{"formula": "threefold vacancy beside two Sn in HfO2 at Δμ(O) = −2 eV", "xc": "r²SCAN (Freysoldt)", "depth of the first electron [eV]": 2.22, "optical depth of the first electron [eV]": 3.60, "binding energy [eV]": 0.631}